DFT results

Compound	Space group	Method	Largest long-lived d-shell local moment in the paramagnetic state [Bohr magnetons]	Instantaneous d-shell moment (maximum over sites) [Bohr magnetons]	Quasiparticle mass renormalization
Y2Ni2Cu3	C2/m	PBEsol+DMFT	0.064	0.992	1.159